- In-Ga-O in the amorphous phase (In:Ga at. ratio 2:1), Ga atom (bonded to 6 O; 3.56 Å from the defect) at an O vacancy holding one H (charge -1; as H on metal; the missing O was bonded to 2 In and 2 Ga; nearest metals In at 1.6 Å, In at 2.0 Å, Ga at 2.2 Å, Ga at 3.0 Å and Ga at 3.3 Å): DFT (r2SCAN) (remark: such values missed their lab check; a learned potential made the glass; it may ionize in a larger cell; metals trap two of the electrons, and in HSE06 such forms are almost never as stable as charge +1; includes a lasting rearrangement of the glass) ⁷¹Ga quadrupolar coupling constant C_Q 23.7 MHz, electric field gradient asymmetry parameter 0.53
- lanthanum-doped tetragonal Hf₀.₂₅Zr₀.₇₅O₂ (space group P42/nmc) with La on 12.5% of its cation sites and compensating vacancies on 3.12% of its O sites, stress-free, one quasi-random Zr21Hf7La4O62 cell: DFT-PBEsol (remark: not checked against measurements; the tetragonal cell is distorted, and is tetragonal only on average) shortest edge length of the pseudo-cubic unit cell 5.153 Å, bpc (apc ≤ bpc ≤ cpc) 5.164 Å, longest cell edge in the pseudocubic setting 5.169 Å
- gas-phase ion-pair formation e⁻ + TiF(NMe2) → TiF⁻ + NMe2⁺ (rearranged) + e⁻: PBE0-D3(BJ)//ωB97X-D3(BJ) (remark: not checked against measurements) thermodynamic threshold energy at 0 K 8.51 eV
- reaction Zr(MeCp)2* → Zr(cyclo[C(CH2)CHCHCHCH])(MeCp)* + H* on Al-terminated D023-ZrAl3(110): RPBE//rev-vdW-DF2 forward barrier Ea,fwd, referenced to the adsorbed reactant 1.41 eV
- a 3-atom Sb cluster on 4H-SiC(0001), with one H on each top Si atom, lowest form found, unreacted with the surface: rev-vdW-DF2 (remark: the same calculation in r2SCAN+rVV10 missed its lab check) cluster binding energy per atom with respect to atoms in vacuum (> 0 if bound) 2.02 eV
- the product complex of the gas-phase protolysis Ni(CH2CHCH2)Cp + H2O2 → Ni(OOH)Cp + CH3CHCH2, singlet: PBE0-D3(BJ)//ωB97X-D3(BJ) (remark: not checked against measurements) H − H(separated reactants) at 298 K -24.2 kJ mol⁻¹
- the reaction HI* → H* + I* on Al-terminated Al3Ta(110) precovered with 6.5 I per nm², 1.4 nm² cell: harmonic transition-state theory on rev-vdW-DF2 (remark: this method missed its lab check on clean surfaces' barriers; the layer has a lower arrangement that the search missed) log10 k_fwd (s⁻¹) at 200 °C 6.0, log10 k_fwd (s⁻¹) at 300 °C 7.1, log10 k_fwd (s⁻¹) at 400 °C 7.9, log₁₀ of the reaction probability per gas-surface collision at 300 °C, without blocking by the layer -5.4
- gaseous Ni(C2H4)(CO)3, name: tricarbonyl(ethylene)nickel: G0W0@ωB97X-D3(BJ)//ωB97X-D3(BJ) (remark: not checked against measurements) binding energy of occupied level 13, counted from the highest, with levels of like energy grouped 19.1 eV, binding energy of occupied level 14, counted from the highest, with levels of like energy grouped 19.9 eV, binding energy of occupied level 15, counted from the highest, with levels of like energy grouped 24.7 eV, binding energy of occupied level 16, counted from the highest, with levels of like energy grouped 34.8 eV
- one additional N atom incorporated in an amorphous Ta₅₀N₃₂O₁₈ matrix, in one cell, at the highest saddle of the easiest endless path, with nearby atoms Ta 1.95, Ta 1.96, Ta 2.02, Ta 2.15 Å away, without zero-point energy: DFT (r2SCAN) (remark: not checked against measurements; exchange with the host's own atoms wasn't searched, and may be easier; for H in metallic glasses such barriers are mostly above the measured ones; a learned potential made the glass) Ea for permeation from N₂(g) per atom 0.65 eV
- ordered Mg₀.₇₅Cd₀.₂₅Te (space group P4̄3m), substitutional Mn on the Mg site (Mn_Mg), an ordered alloy, with the pure elements as reservoirs: r²SCAN+rVV10 with HSE06 band edges (remark: not checked against measurements) E_form (EF at midgap) 0.90 eV, q minimizing the formation energy E_f(q) at EF = Eg/2 above the VBM 0.00 e
- transition state of the gas-phase ligand exchange Cu(acac)2 + Al(C2H5)3 → Cu(C2H5)(acac) + Al(C2H5)2(acac), doublet path, step 1 of 2; acac: acetylacetonate: ωB97X-D3(BJ) total spin population on the atoms of the first reactant 0.87
- bare monoclinic-phase ZrO₂ (1̄11) substrate, surface Zr atom (bonded to H and 6 O; 0.9 Å below the adsorbate-free surface's top heavy atom; one of 2 alike) beside intact adsorbed SiH4, coverage 0.75 per nm²: r²SCAN ΔSCF on r²SCAN+rVV10 geometries (remark: its lab check passed, but had no case like this; at best metastable, as a reacted form is lower; less sure for a transition metal in a compound) ΔEB(Zr 3d5/2) relative to the substrate line -0.15 eV, ΔBE_initial(Zr 3d5/2) vs. substrate peak -0.15 eV, Zr 3d5/2 core-level shift from the substrate line (final-state part only) 0.00 eV